When one oxygen atom introduced into the amorphous TiSi structure (in one cell, at the highest saddle of the easiest endless path, with nearby atoms Si 1.69, Ti 2.00, Ti 2.06 Å away, without zero-point energy) is calculated with RPBE on rescaled r2SCAN geometries (remark: not checked against measurements; for H in metallic glasses such barriers are mostly above the measured ones; a learned potential made the glass), the E_a per atom for permeation from triplet O₂(g) is -1.63 eV.